First-principles data

Within r2SCAN+D3(BJ), orthorhombic GaAlSe3 [Cmc2_1, orthorhombic] is found to have a me* of 0.20 m_e.
Within GGA-PBEsol, Li3NbS2Se2 [Cmm2] (-0.8% biaxial strain in the (100) plane) (remark: doubtful) is found to have a me* of 1.68 m_e.
Within r²SCAN, tetragonal ZrO2 [P4_2/nmc, tetragonal] (+2.25% shear strain between [100] and [001]) is found to have a me* of 0.83 m_e.
Within r²SCAN, rhombohedral Mg5SSeTe3 [R3m, rhombohedral] (+2.4% uniaxial strain along [1-100], other dimensions held) is found to have a me* of 0.24 m_e.
Within GGA-PBEsol, tetragonal Ba2TlNbO6 [I4/m, tetragonal] is found to have a me* of 0.33 m_e.
tetragonal RbKCu2C4 [P-4m2, tetragonal] (at 6 GPa) was studied in GGA-PBEsol, where its me* equals 0.24 m_e.
trigonal Hf2CN4 [P-3m1, trigonal] was studied in SCAN+rVV10, where its me* equals 0.94 m_e.
tetragonal Y2SeO6 [I-42m, tetragonal] was studied in r²SCAN, where its me* equals 0.73 m_e.
triclinic C12H8N2O4 [P-1, triclinic] (at 2 GPa) was studied in r2SCAN+D4, where its me* equals 0.91 m_e.
Rb2GeBr2I2 [I4/mmm] (+2% biaxial strain in the (001) plane) was studied in GGA-PBEsol, where its me* equals 0.19 m_e.
tetragonal GaAl4As5 [I-4m2, tetragonal] (+2% uniaxial strain along [110]) was studied in HSE (remark: doubtful), where its me* equals 0.32 m_e.
Within GGA-PBEsol, tetragonal Sr2Ca2Sb2Te [I4/mmm, tetragonal] is found to have a me* of 0.09 m_e.
trigonal Ca2TeF2 [P-3m1, trigonal] (-1% biaxial strain in the (11-20) plane) was studied in r²SCAN, where its me* equals 0.56 m_e.
Within HISS+SOC, triclinic C4H20B4I2N2O6 [P-1, triclinic] (at 3 GPa) (remark: doubtful) is found to have a me* of 6.87 m_e.
hexagonal CaCdPH [P6_3mc, hexagonal] (+1% biaxial strain in the (0001) plane) was studied in LDA, where its me* equals 0.45 m_e.
Within r2SCAN+D3(BJ), C30H18 [P21/c] (at 4 GPa) is found to have a me* of 1.48 m_e.
rhombohedral Sr2LiO2I [R-3m, rhombohedral] was studied in MGGAC, where its me* equals 0.57 m_e.
Within HSE, cubic Ag3TlZrS4 [P-43m, cubic] (-0.5% biaxial strain in the (001) plane) (remark: doubtful) is found to have a me* of 0.64 m_e.
Within LDA, trigonal In2Al2STe3 [P3m1, trigonal] (+1% biaxial strain in the (0001) plane) is found to have a me* of 0.14 m_e.
Within SCC-DFTB+LJ (tight binding), monoclinic C20H14S2 [P2_1/c, monoclinic] (at 4 GPa) (remark: doubtful) is found to have a me* of 4.35 m_e.
tetragonal BeGa2Te4 [I-4, tetragonal] (+2% biaxial strain in the (001) plane, other dimensions held) was studied in PBEsol+D3(BJ) (remark: doubtful), where its me* equals 0.25 m_e.
Within r2SCAN+D3(BJ), C6H10ClNO2 [P-1] is found to have a me* of 4.21 m_e.
CsZnCoH6 [P312] was studied in HSEsol (remark: doubtful), where its me* equals 0.83 m_e.
Mg2CdSe2Te [Cmc21] was studied in r²SCAN, where its me* equals 0.19 m_e.
tetragonal CaIn2Te4 [I422, tetragonal] (-3% biaxial strain in the (001) plane) was studied in GGA-PBEsol, where its me* equals 0.28 m_e.
α-SnSe (+3.38% shear strain between [010] and [001]) was studied in r2SCAN+rVV10, where its me* equals 0.22 m_e.
Within GGA-PBEsol, rhombohedral CdGe3Se2Te2 [R3m, rhombohedral] (remark: doubtful: the gap is so narrow that the bands may be inverted) is found to have a me* of 0.12 m_e.
Within rSCAN, monoclinic Tl2HgSnS4 [C2, monoclinic] (remark: doubtful) is found to have a me* of 0.43 m_e.
Within HSE, tetragonal Li2RaGeSe4 [I-42m, tetragonal] (-2.4% uniaxial strain along [100]) is found to have a me* of 0.40 m_e.
Within MGGAC, triclinic C14H6Br2O2 [P-1, triclinic] (at 8 GPa) (remark: doubtful) is found to have a me* of 1.56 m_e.
Within rev-vdW-DF2, SnZnSe2 [P63mc] (remark: doubtful) is found to have a me* of 0.18 m_e.
Within GLLB-SC, tetragonal Zr2N2O [I4/mmm, tetragonal] (+2% biaxial strain in the (100) plane) (remark: doubtful) is found to have a me* of 0.45 m_e.